ε-Cu3Sn(100) in Pmmn, thickness t = 8.5 Å by GGA-PBEsol → density of states within about 0.2 eV of the Fermi level 0.325 states/eV per atom
monoclinic NiCu5(010) in C2/m, thickness t = 7.2 Å by GGA-PBEsol → density of states within about 0.2 eV of the Fermi level 0.434 states/eV per atom